Calculated properties

[r2SCAN] Sr2La3C10 in I4/mmm: formation enthalpy = -0.22 eV per atom
[r2SCAN] rhombohedral MoTc₆N in R-3, No. 148: formation enthalpy = -0.03 eV per atom
[r2SCAN] BaZnSi5 in Pnma: formation enthalpy = -0.19 eV per atom
[r²SCAN+rVV10] orthorhombic Li₄ZnP₂ in I2₁2₁2₁, No. 24: formation enthalpy = -0.70 eV per atom
[HSEsol] MgZn2As2 in P42/nmc, no spin: formation enthalpy = -0.36 eV per atom
[r2SCAN] monoclinic Li₂O₂ in P2₁/c, No. 14: formation enthalpy = -1.49 eV per atom; vs experiment: Li2O2 (P63/mmc): formation enthalpy -151.2 kcal/mol (298 K)
[r2SCAN] monoclinic BaMgSc₂Al₂Si₂O₁₂ in C2, No. 5: formation enthalpy = -3.38 eV per atom
[r2SCAN] tetragonal LiBaAgSiTe₄ in I-4, No. 82: formation enthalpy = -0.85 eV per atom